DFT results

Q: What does r²SCAN give for a substitutional N impurity at the O site next to an interstitial H atom in α-quartz O2Si (charge 0, atom: Si with 3 O at 1.62 Å and 1 N at 1.69 Å, 1.7 Å from the defect)?
A: The ground-state Bader charge of Si is 3.20 e and the Bader charge difference Δq of Si (defective minus pristine crystal) is -0.03 e.

Task: estimate the r2SCAN on r2SCAN+rVV10 geometries result for a surface Si atom (bonded to 3 N, and to O of the adsorbate; 2.3 Å below the adsorbate-free surface's top heavy atom) beside reacted Mo(CO)6 (turned into C6H2MoNO6 (with NH2 from the slab, on Si)) on amorphous Si3N4 (NH2: 4.3 nm⁻², NH: 4.3 nm⁻²) (adsorbed at a surface density of 0.86 × 10¹⁴ per cm²) (remark: one small patch, and a learned potential made the glass; the surface is metastable, as it has a lower form; other products may be lower).
Answer: Bader charge on Si in the ground state 3.13 e and QTAIM charge of Si in the presence of the core hole, including the hole's charge 3.20 e

Q: What does r2SCAN on r2SCAN+rVV10 geometries give for a Si atom (bonded to H and 3 Cl) of intact adsorbed SiHCl3 on bare Mo(110) (coverage 0.89 per nm²) (remark: at best metastable, as a reacted form is lower)?
A: The Bader charge on Si in the ground state is 2.78 e, the QTAIM charge of Si in the presence of the core hole, including the hole's charge is 1.71 e and the Bader electrons gained by the adsorbate upon core-hole creation (overestimates the charge transfer) is 0.98.

Task: estimate the r2SCAN on r2SCAN+rVV10 geometries result for a Si atom (bonded to N and 3 C) of intact adsorbed SiMe3(NMe2) on bare cubic TaN(100), distorted (coverage 0.65 per nm²) (remark: the thin slab distorts; the surface is metastable, as it has a lower form; at best metastable, as a reacted form is lower; the hole is probably overscreened in this small cell).
Answer: QTAIM charge of Si in the presence of the core hole, including the hole's charge 1.97 e and Bader electrons gained by the adsorbate upon core-hole creation (overestimates the charge transfer) 0.51

Q: What does r2SCAN on r2SCAN+rVV10 geometries give for a surface Si atom (bonded to 3 Si, and to O of the adsorbate; 0.7 Å below the adsorbate-free surface's top heavy atom; one of 2 alike) beside reacted RuO4 (split into Ru (on Si), 2 × OH (with H from the slab, on Si) and 2 × O (on Si)) on H-terminated Si(111) (one H per top-layer Si atom) (adsorbed at a surface density of 0.87 × 10¹⁴ per cm²) (remark: other products may be lower)?
A: The Bader charge on Si in the ground state is 0.56 e and the QTAIM charge of Si in the presence of the core hole, including the hole's charge is -0.44 e.

Task: estimate the r²SCAN result for Bi on Si's site in Si2N2O in Cmc21 (charge +1).
Answer: net Bader charge of one silicon atom located 3.3 Å from the centre of the defect 3.13 e and net Bader charge of one nitrogen atom located 3.6 Å from the centre of the defect -2.31 e

Q: What does r2SCAN (VASP) give for Si_P at the (111) CTB in BP in F-43m (rotational twin, charge state -1)?
A: The Bader charge of Si at the site nearest the fault plane is 2.0 e, the distance from Si on the site closest to the fault plane to its nearest B neighbor is 2.008 Å, the off-center displacement of Si at the site closest to the fault plane is 0.00 Å, the Bader charge of Si far from the fault is 2.0 e, the shortest Si–B bond length far from the fault is 2.007 Å and the off-site shift Δr(Si) at a site remote from the fault is 0.00 Å.

Task: estimate the r2SCAN on r2SCAN+rVV10 geometries result for a surface Si atom (bonded to 4 Ni and Si, and to B of the adsorbate; 0.2 Å above the adsorbate-free surface's top heavy atom) beside intact adsorbed BCl3 on bare NiSi(010), in the setting Pnma, whose b is the shortest axis (coverage 0.89 per nm²) (remark: the thin slab distorts; the surface is metastable, as it has a lower form; at best metastable, as a reacted form is lower).
Answer: Bader charge on Si in the ground state 0.70 e and QTAIM charge of Si in the presence of the core hole, including the hole's charge -0.45 e

Q: What does r2SCAN on r2SCAN+rVV10 geometries give for a surface Si atom (bonded to 3 Co and 2 Si, and to N of the adsorbate; level with the adsorbate-free surface's top heavy atom) beside reacted SiH(NMe2)3 (split into C6H18N3Si (on Co and Si) and H (on Co)) on clean CoSi2(111) with the surface stacking sequence Si/Co/Si (adsorbed at a surface density of 0.91 × 10¹⁴ per cm²) (remark: other products may be lower)?
A: The Bader charge on Si in the ground state is 0.91 e and the QTAIM charge of Si in the presence of the core hole, including the hole's charge is 0.01 e.

Q: What does r²SCAN give for a substitutional Al impurity at the Si site next to an interstitial O atom in 4H-CSi in P63mc (4H polytype, charge -1, on the Si site with 4 C at 1.88 to 1.89 Å, atom: Si with 1 O at 1.60 Å and 3 C at 1.83 to 1.84 Å, 1.6 Å from the defect)?
A: The ground-state Bader charge of Si is 2.85 e and the Bader charge difference Δq of Si (defective minus pristine crystal) is 0.12 e.

Q: What does r2SCAN on r2SCAN+rVV10 geometries give for a Si atom (bonded to 2 H and 2 Cl) of intact adsorbed SiH2Cl2 on O-precovered Ru(0001) (0.25 ML, hcp sites, 2×2) (adsorbed at a surface density of 0.99 × 10¹⁴ per cm²) (remark: at best metastable, as a reacted form is lower)?
A: The Bader charge on Si in the ground state is 2.71 e, the QTAIM charge of Si in the presence of the core hole, including the hole's charge is 1.75 e and the Bader electrons gained by the adsorbate upon core-hole creation (overestimates the charge transfer) is 0.60.

Task: estimate the r²SCAN result for Si interstitial migration in B2Ti in P6/mmm.
Answer: silicon Bader net charge in the minimum-energy state 1.53 e, Si magnetic moment in the lowest-energy configuration 0.0 μB, defect-induced volume change upon relaxation, lowest-energy state 18.2 Å3, nearest silicon-boron separation in the lowest-energy state 1.90 Å and nearest silicon-titanium separation in the lowest-energy state 2.42 Å